Computed values

When the reaction [C2H3O2]* + Ru(tmm)(CO)3 → [C2H3O2]Ru(tmm)(CO)2* + CO (Ru(tmm)(CO)3 = tricarbonyl(trimethylenemethane)ruthenium) at a full inhibitor layer of acetic acid (bound by AcOH + NH2* → C2H3O2* + NH3; 4.3 per nm²), less one molecule per cell, on amorphous Si3N4 with 4.3×10¹⁴ cm⁻² NH2 and 4.3×10¹⁴ cm⁻² NH (1.16 nm² cell, gas at 10 Pa) is calculated with transition-state theory on rev-vdW-DF2//r2SCAN+rVV10 (remark: not checked against measurements; an unconfirmed saddle; its edge-sharing tetrahedra may be unusually reactive; one patch of a glass that a learned potential made; the slab has a lower form; with estimated vibrations), the log10 of the first-order rate constant for reaction of the adsorbed species, in s⁻¹, at 250 °C is -2.6.
We ran transition-state theory on HSE06-D3(BJ)//r2SCAN+rVV10 on the reaction MeSH → SMe* + H* (by S-H scission; MeSH = methanethiol) on amorphous HfO2 with 6.7 OH per nm² (1.19 nm² cell, gas at 10 Pa) (remark: r2SCAN+rVV10 missed its lab check on sticking probabilities; one patch of a glass that a learned potential made; other bonds change too; with estimated vibrations) and found that its log10 of the first-order rate constant for reaction of the adsorbed species, in s⁻¹, at 250 °C is 9.4.
When the reaction [C2F3O2]* + MoO2Cl2 → Cl* + [C2F3O2]MoO2Cl at a full inhibitor layer of CF3COOH (bound by CF3COOH + OH* → C2O2F3* + H2O; 3.4 per nm²), less one molecule per cell, on a-SiO2 with a surface OH coverage of 4.1 per nm² (1.45 nm² cell, gas at 10 Pa) is calculated with transition-state theory on optB88-vdW//r2SCAN+rVV10 (remark: not checked against measurements; an unconfirmed saddle; one patch of a glass that a learned potential made; the slab has a lower form; with estimated vibrations), the log10 of the first-order rate constant for reaction of the adsorbed species, in s⁻¹, at 400 °C is 0.5.
We ran transition-state theory on optB88-vdW//r2SCAN+rVV10 on the reaction [I]* + HfCp(NMe2)3 → NMe2* + [I]Hf(C5H5)(NMe2)2 (HfCp(NMe2)3 = (cyclopentadienyl)tris(dimethylamido)hafnium) at a full inhibitor layer of iodoethane (bound by EtI → C2H5* + I*; 2.7 per nm²) on bare Cu(111) (1.48 nm² cell, gas at 10 Pa) (remark: not checked against measurements; from a constrained structure, not a true saddle; with estimated vibrations) and found that its log10 of the first-order rate constant for reaction of the adsorbed species, in s⁻¹, at 250 °C is -5.5.
We ran transition-state theory on optB88-vdW//r2SCAN+rVV10 on the reaction MoO2Br2 → MoO2Br* + Br* on amorphous Al2O3 with 7.2 OH per nm² (1.11 nm² cell, gas at 10 Pa) (remark: r2SCAN+rVV10 missed its lab check on sticking probabilities; includes a surface proton's move; one patch of a glass that a learned potential made; other bonds change too; the slab has a lower form; with estimated vibrations) and found that its log10 of the first-order rate constant for reaction of the adsorbed species, in s⁻¹, at 250 °C is 1.7.
We ran transition-state theory on optB88-vdW//r2SCAN+rVV10 on the reaction [C4H9S]* + Ta(NMe2)5 → NMe2* + [C4H9S]Ta(NMe2)4 (Ta(NMe2)5 = pentakis(dimethylamido)tantalum) at a full inhibitor layer of butanethiol (bound by BuSH → C4H9S* + ½ H2; 5.7 per nm²), less one molecule per cell, on bare Ru(0001) slab (1.57 nm² cell, gas at 10 Pa) (remark: not checked against measurements; a structure isn't fully relaxed; an inhibitor lifts off the surface, over an unknown barrier; from a constrained structure, not a true saddle; with estimated vibrations) and found that its log10 of the first-order rate constant for reaction of the adsorbed species, in s⁻¹, at 250 °C is -48.2.
When the reaction HfCp(NMe2)3 → Hf(C5H5)(NMe2)2* + NMe2* (HfCp(NMe2)3 = (cyclopentadienyl)tris(dimethylamido)hafnium) at a full inhibitor layer of pyrrole (bound by pyrrole → C4H4N* + ½ H2; 4.7 per nm²) on bare W(110) slab (1.48 nm² cell, gas at 10 Pa) is calculated with transition-state theory on optB88-vdW//r2SCAN+rVV10 (remark: not checked against measurements; a structure isn't fully relaxed; from a constrained structure, not a true saddle; with estimated vibrations), the log10 of the first-order rate constant for reaction of the adsorbed species, in s⁻¹, at 250 °C is -41.6.
We ran transition-state theory on optB88-vdW//r2SCAN+rVV10 on the reaction [C4H4N]* + MoCl5 → Cl* + [C4H4N]MoCl4* at a full inhibitor layer of pyrrole (bound by pyrrole → C4H4N* + ½ H2; 4.6 per nm²) on bare Mo(110) slab (1.54 nm² cell, gas at 10 Pa) (remark: not checked against measurements; an unconfirmed saddle; each molecule is taken to wait as the bound ion; the adsorbed precursor is ionized, so this holds only at about one per cell; with estimated vibrations) and found that its log10 of the first-order rate constant for reaction of the adsorbed species, in s⁻¹, at 400 °C is 0.4.
When the reaction Ru(tmm)(CO)2* + H2 → RuH(CO)2(tmm·H)* (and then RuC6H8O2 leaves to the gas) on AlN(0001), with NH2 on three in four of the top Al atoms and NH3 on the rest, carrying the product of Ru(tmm)(CO)3 → Ru(tmm)(CO)2* + CO (1.00 nm² cell, gas at 10 Pa) is calculated with transition-state theory on ωB97M-V//r2SCAN+rVV10 (remark: not checked against measurements; the polar slab has an unscreened field; the precursor's own reaction is doubtful; the saddle may be that of another motion), the log10 of the first-order rate constant for reaction of the adsorbed species, in s⁻¹, at 250 °C is 2.9.